With r²SCAN, we obtain for Ce<sub>2</sub>UNpN<sub>6</sub> (space group P2<sub>1</sub>/c) a Drude plasma energy ħΩ_p of 0.24 eV, a Fermi-surface rms average of v<sub>F</sub> of 0.57 ×10⁵ m/s, a ρλ of 618 ×10⁻¹⁶ Ω m², a minimum plasma frequency of 0.20 eV, a Drude plasma energy (maximum over directions) of 0.27 eV and a ρλ along the most favorable axis of 470 ×10⁻¹⁶ Ω m². With r²SCAN, we obtain for Ca<sub>2</sub>Ag<sub>9</sub>Sn (space group R-3m) a Drude plasma energy ħΩ_p of 4.28 eV, a Fermi-surface rms average of v<sub>F</sub> of 6.88 ×10⁵ m/s, a ρλ of 20.2 ×10⁻¹⁶ Ω m², a minimum plasma frequency of 4.06 eV, a Drude plasma energy (maximum over directions) of 4.70 eV and a ρλ along the most favorable axis of 18.4 ×10⁻¹⁶ Ω m². Calculations on Ba<sub>2</sub>Pd<sub>6</sub>AlP (space group R-3m) with r²SCAN yield a Drude plasma energy ħΩ_p of 0.57 eV, a Fermi-surface rms average of v<sub>F</sub> of 1.87 ×10⁵ m/s, a ρλ of 355 ×10⁻¹⁶ Ω m², a minimum plasma frequency of 0.42 eV, a Drude plasma energy (maximum over directions) of 0.63 eV and a ρλ along the most favorable axis of 297 ×10⁻¹⁶ Ω m². With r²SCAN, we obtain for Mn3FeSe6 (space group R3) a Drude plasma energy ħΩ_p of 2.15 eV, a Fermi-surface rms average of v<sub>F</sub> of 3.30 ×10⁵ m/s, a ρλ of 37.4 ×10⁻¹⁶ Ω m², a minimum plasma frequency of 1.97 eV, a Drude plasma energy (maximum over directions) of 2.45 eV and a ρλ along the most favorable axis of 29.6 ×10⁻¹⁶ Ω m². With r²SCAN+rVV10, we obtain for Na3Tl2NbSe6 (space group C2/m) a Drude plasma energy ħΩ_p of 1.90 eV, a Fermi-surface rms average of v<sub>F</sub> of 4.81 ×10⁵ m/s, a ρλ of 69.2 ×10⁻¹⁶ Ω m², a minimum plasma frequency of 0.27 eV, a Drude plasma energy (maximum over directions) of 2.39 eV and a ρλ along the most favorable axis of 44.1 ×10⁻¹⁶ Ω m². With r²SCAN, we obtain for Ta<sub>6</sub>Ru<sub>5</sub>Pt (space group Immm) a Drude plasma energy ħΩ_p of 4.84 eV, a Fermi-surface rms average of v<sub>F</sub> of 4.19 ×10⁵ m/s, a ρλ of 9.81 ×10⁻¹⁶ Ω m², a minimum plasma frequency of 4.53 eV, a Drude plasma energy (maximum over directions) of 5.03 eV and a ρλ along the most favorable axis of 9.46 ×10⁻¹⁶ Ω m². With r²SCAN, we obtain for Sc<sub>2</sub>Pd<sub>3</sub>In<sub>5</sub> (space group Cmc2<sub>1</sub>) a Drude plasma energy ħΩ_p of 3.32 eV, a Fermi-surface rms average of v<sub>F</sub> of 4.20 ×10⁵ m/s, a ρλ of 20.2 ×10⁻¹⁶ Ω m², a minimum plasma frequency of 2.20 eV, a Drude plasma energy (maximum over directions) of 4.45 eV and a ρλ along the most favorable axis of 11.9 ×10⁻¹⁶ Ω m². With r²SCAN, we obtain for Co2Si (space group Pnma) a Drude plasma energy ħΩ_p of 2.98 eV, a Fermi-surface rms average of v<sub>F</sub> of 2.78 ×10⁵ m/s, a ρλ of 17.2 ×10⁻¹⁶ Ω m², a minimum plasma frequency of 2.56 eV, a Drude plasma energy (maximum over directions) of 3.58 eV and a ρλ along the most favorable axis of 11.9 ×10⁻¹⁶ Ω m². With r²SCAN, we obtain for Sc<sub>2</sub>IrPd<sub>3</sub>Sn<sub>4</sub> (space group P-4m2) a Drude plasma energy ħΩ_p of 3.61 eV, a Fermi-surface rms average of v<sub>F</sub> of 4.00 ×10⁵ m/s, a ρλ of 17.6 ×10⁻¹⁶ Ω m², a minimum plasma frequency of 3.18 eV, a Drude plasma energy (maximum over directions) of 3.81 eV and a ρλ along the most favorable axis of 15.9 ×10⁻¹⁶ Ω m². Calculations on Sc3Ni4Sn2 (space group P-3m1) with r²SCAN yield a Drude plasma energy ħΩ_p of 2.41 eV, a Fermi-surface rms average of v<sub>F</sub> of 2.27 ×10⁵ m/s, a ρλ of 21.1 ×10⁻¹⁶ Ω m², a minimum plasma frequency of 2.12 eV, a Drude plasma energy (maximum over directions) of 2.54 eV and a ρλ along the most favorable axis of 19.9 ×10⁻¹⁶ Ω m². With r²SCAN, we obtain for VPd3Cu2 (space group P4/mmm) a Drude plasma energy ħΩ_p of 4.01 eV, a Fermi-surface rms average of v<sub>F</sub> of 3.58 ×10⁵ m/s, a ρλ of 12.3 ×10⁻¹⁶ Ω m², a minimum plasma frequency of 2.95 eV, a Drude plasma energy (maximum over directions) of 4.44 eV and a ρλ along the most favorable axis of 9.90 ×10⁻¹⁶ Ω m². Calculations on MgIrAs (space group Pnma) with r²SCAN yield a Drude plasma energy ħΩ_p of 3.04 eV, a Fermi-surface rms average of v<sub>F</sub> of 4.25 ×10⁵ m/s, a ρλ of 24.1 ×10⁻¹⁶ Ω m², a minimum plasma frequency of 2.47 eV, a Drude plasma energy (maximum over directions) of 3.39 eV and a ρλ along the most favorable axis of 19.5 ×10⁻¹⁶ Ω m².